Calculated properties

Ta3Os (No. 223), (211) face
functional: r²SCAN
work function Φ: 4.15 eV

KBa3Hg2Sb2O12 (Pn-3m)
functional: r2SCAN+rVV10
V/N: 14.5 Å³ per atom

delafossite CuGaO2
functional: r2SCAN+D4
density: 6.36 g/cm³
energy relative to competing phases: -9 meV atom⁻¹
lab value: density = 6.034 g/cm³ (X-ray)

double perovskite LiSm2IrO6
functional: Boltzmann equation in r2SCAN
wave-like tunneling fraction of the lattice thermal conductivity at 300 K from the Boltzmann transport equation with r2SCAN: 8.15 %
r2SCAN average phonon linewidth-to-frequency ratio at 300 K: 2.7 %

HfTi2TaN4 (No. 139)
functional: r²SCAN
shear modulus μ: 180 GPa
Young's modulus E: 452 GPa

Na2CuO2 (No. 71)
functional: r2SCAN+U
shear modulus μ: 26 GPa
Young's modulus E: 70 GPa

Sc3S4 (C2/m)
functional: r2SCAN+rVV10
E_form: -2.20 eV per atom

CaZr(AsO4)2 (No. 119), (100) face
functional: r²SCAN
surface formation energy: 0.62 J/m2

Na3TaNb2O6 (No. 187)
functional: r²SCAN
compression modulus: 165 GPa

SiSe2 (I-42d)
functional: HSE06 with spin-orbit coupling
calculated bandgap energy: 3.20 eV
lab value: SiSe2 (phase not stated): band gap = 2.4 eV

FeOF (No. 31)
functional: r²SCAN
density: 4.61 g/cm³
energy relative to competing phases: -4 meV atom⁻¹
cohesion energy: 4.90 eV per atom
lab value: FeOF (rutile, P42/mnm): density = 4.56 g/cm³ (X-ray density, X-ray cell)

Mg8Ni3Mn2O13 (No. 8), (001) face
functional: r2SCAN+U
surface formation energy: 1.40 J/m2

Be2Si5N8 (P-42m)
functional: r²SCAN
E_form: -1.24 eV per atom

ZnSn2O3 (Imm2)
functional: r2SCAN+rVV10
V/N: 17.1 Å³ per atom

K2In2BiSb (No. 8)
functional: r2SCAN+rVV10
density: 5.28 g/cm³
energy relative to competing phases: 2 meV atom⁻¹
cohesion energy: 2.54 eV per atom
total DOS at the Fermi energy: 0.01 per eV per atom

CsRbHfWB2O9 (No. 9)
functional: HSE06
calculated bandgap energy: 5.70 eV

Y4CoGa3W4O24 (No. 1)
functional: r2SCAN+rVV10
shear modulus μ: 100 GPa
Young's modulus E: 256 GPa

Cs2NiTe2 (No. 58), (100) face, NSP calculation
functional: r2SCAN+rVV10
E_vac − E_VBM: 2.77 eV

LuBiCl6 (No. 38)
functional: r2SCAN with the gap of HSE06, with independent particles
Im(ñ) of the film at 193 nm: 1.47
optical constant n of the film at a wavelength of 193 nm: 1.91

SrMo2O7 (No. 14)
functional: r²SCAN
shear modulus μ: 17 GPa
Young's modulus E: 40 GPa

Li3NiIr5Zn (No. 38), (100) face, NSP calculation
functional: r²SCAN
surface formation energy: 1.57 J/m2

Ba4Pt11In (R-3m)
functional: r2SCAN, intrinsic part, bands filled at 300 K
spin Hall conductivity (r2SCAN): 794 ħ/e S/cm
r2SCAN spin Hall conductivity with spin polarization parallel to the spin current: 1338 ħ/e S/cm

Mg3P2 (No. 206)
functional: r²SCAN
density: 2.07 g/cm³
energy relative to competing phases: -212 meV atom⁻¹
cohesion energy: 3.20 eV per atom
lab value: density = 2.06 g/cm³ (anti-Mn2O3 type, 298 K)

CuBe3AlO5 (No. 156)
functional: r2SCAN, quasi-harmonic to first order
r2SCAN-calculated average linear thermal expansivity at T = 300 K: 5.2 ppm/°C
linear thermal expansivity α averaged from 300 K to 1000 K using the r2SCAN meta-GGA: 7.9 ppm/°C
r2SCAN Grüneisen parameter γ at 300 K: 1.02
αV BT (300 K, r²SCAN): 3.13 MPa/K

Sc2O2Te (No. 11), temperature: 300
functional: HSE06
largest principal value of the lattice thermal conductivity tensor at 300 K (HSE06, phonon BTE): 8.54 W/m·K
average lattice thermal conductivity without isotope scattering at 300 K from the Boltzmann transport equation using HSE06: 6.55 W/m·K
relative contribution of four-phonon processes to the scattering of heat-carrying modes at 300 K, from the Boltzmann transport equation with HSE06: 5.8 %
phonon MFP at 50% of cumulative κL at 300 K from the HSE06 Boltzmann transport equation: 16.5 nm
HSE06 lattice thermal conductivity in the a direction at 300 K from the phonon BTE: 4.46 W/m·K
lattice thermal conductivity along the b axis at 300 K from the Boltzmann transport equation with HSE06: 8.54 W/m·K

Hf2HgC (P63/mmc)
functional: GGA-PBEsol
E_form: -0.69 eV per atom

CdZnGeSiAs4 (No. 82)
functional: r²SCAN
density: 5.15 g/cm³
energy relative to competing phases: 10 meV atom⁻¹
cohesion energy: 3.03 eV per atom

LaDyO3 (P3m1)
functional: r²SCAN
remark: 4f levels left out
calculated bandgap energy: 4.49 eV

ErNiZnSi2 (No. 119), (112) face, NSP calculation
functional: r²SCAN
work function Φ: 4.49 eV

SrMo5O8 (No. 14), temperature: 900, bands: hse06
functional: Boltzmann transport with scattering in proportion to the density of states (r2SCAN's bands fitted to HSE06's, with spin-orbit coupling)
thermopower of the undoped material at 900 K with DOS-proportional scattering: -371 μV/K

ScTaCo2Bi2 (I-42d)
functional: r²SCAN
E_form: -0.23 eV per atom

NaTl2BiF6 (No. 15)
functional: r²SCAN
E_form: -2.39 eV per atom